r²SCAN run on NaAlO2 in P4_12_12 finished: square root of the per-axis mean-square displacement (MSD) of Na at 298 K = 0.127 Å, square root of the per-axis mean-square displacement (MSD) of Al at 298 K = 0.073 Å, square root of the per-axis mean-square displacement (MSD) of O at 298 K = 0.097 Å
r2SCAN+rVV10 run on BaMnSe2 in P2_1/c (remark: without LO-TO splitting) finished: ω_max(Γ) = 258 cm^-1
r2SCAN + SOC run on NbAs in I4_1md (remark: The undoped crystal's own electrons and holes change the coefficient by 10 μV/K or more up to 10²⁰ per cm³ at 300 K, up to 10²⁰ at 600 K and up to 10²¹ at 900 K, and the second set's often at heavier doping and lower temperature too. Those values, of which some even have their sign reversed, hang on the overlap, and on giving electrons and holes the same relaxation time. r2SCAN can close a real gap. HSE06 gives these bands no gap) finished: conductivity-to-relaxation-time ratio (undoped, a direction, 300 K) = 25 ×10¹⁸ per Ω m s, conductivity-to-relaxation-time ratio (undoped, a direction, 600 K) = 46 ×10¹⁸ per Ω m s, conductivity-to-relaxation-time ratio (undoped, a direction, 900 K) = 68 ×10¹⁸ per Ω m s, undoped conductivity σ along lattice vector c divided by scattering time τ at 300 K = 6.4 ×10¹⁸ per Ω m s, undoped conductivity σ along lattice vector c divided by scattering time τ at 600 K = 14 ×10¹⁸ per Ω m s, undoped conductivity σ along lattice vector c divided by scattering time τ at 900 K = 22 ×10¹⁸ per Ω m s
r²SCAN run on Cu2CdSiSe3S in Cm finished: total (electronic + ionic) dielectric constant = 10.7
r2SCAN + SOC run on AgAlTeS in Cc, hole carriers finished: thermopower S with 1e+18 carriers/cm³ at 900 K = 752 μV K⁻¹, thermopower S with 1e+19 carriers/cm³ at 900 K = 554 μV K⁻¹, thermopower S with 1e+20 carriers/cm³ at 900 K = 358 μV K⁻¹, thermopower S with 1e+21 carriers/cm³ at 900 K = 172 μV K⁻¹
r2SCAN + SOC run on alpha-Mg3N2, n-type carriers finished: thermopower S with 1e+18 carriers/cm³ at 300 K = -297 μV K⁻¹, thermopower S with 1e+19 carriers/cm³ at 300 K = -124 μV K⁻¹, thermopower S with 1e+20 carriers/cm³ at 300 K = -33 μV K⁻¹
r²SCAN run on FeSb2 in Pnnm finished: average phonon frequency of the Fe atoms = 217 cm^-1, average phonon frequency of the Sb atoms = 126 cm^-1
r2SCAN + SOC run on YCuHfS4 in Imma, n-type carriers (remark: The undoped crystal's own electrons and holes change the coefficient by 10 μV/K or more up to 10¹⁹ per cm³ at 600 K and up to 10¹⁹ at 900 K, and the second set's often at heavier doping and lower temperature too. Those values hang on the gap, and on giving electrons and holes the same relaxation time. r2SCAN usually makes a gap too narrow. HSE06 gives these bands a gap of 0.99 eV) finished: thermopower S with 1e+18 carriers/cm³ at 300 K = -310 μV K⁻¹, thermopower S with 1e+19 carriers/cm³ at 300 K = -139 μV K⁻¹, thermopower S with 1e+20 carriers/cm³ at 300 K = -46 μV K⁻¹
r2SCAN+rVV10 run on HfS3 in P2_1/m, at 600 K finished: wavenumber below which vibrational modes carry 50% of the heat current = 54 cm^-1, wavenumber below which vibrational modes carry 90% of the heat current = 135 cm^-1
r2SCAN+U run on ZnMnFe4O8 in F-43m finished: phonon cutoff frequency = 648 cm^-1, arithmetic mean of the phonon frequencies = 348 cm^-1, ΘD from the first moment of the phonon DOS = 668 K, maximum phonon gap = 13 cm^-1, ZPVE = 64.8 meV per atom, specific isochoric heat capacity cv at T = 298 K = 0.576 J/(g K)
r²SCAN run on Na2TiOS2 in P2_1/c, at 300 K finished: lattice thermal conductivity along the a axis within a single 100 nm grain = 1.3 W/(m K), κL ∥ b (within one 100 nm grain) = 1.2 W/(m K), c-axis lattice thermal conductivity of a single 100 nm grain = 2.9 W/(m K)
HSE06 + SOC run on Ba3HfTi2O9 in P-3m1, electrons finished: peak thermoelectric power factor per relaxation time at 300 K for a thermopower magnitude of 100 μV/K or more = 24 ×10¹⁰ W/(m K² s)